- orthorhombic W2Re (Cmmm, orthorhombic): MACE-MPA-0 (machine-learned potential) lowest optical-branch frequency at the BZ center (negative for an imaginary mode) 91.61 cm^-1